Calculated properties

Zr6BSe3 (P6322) / GGA-PBE / magnetic moment per atom 0.00 μB per atom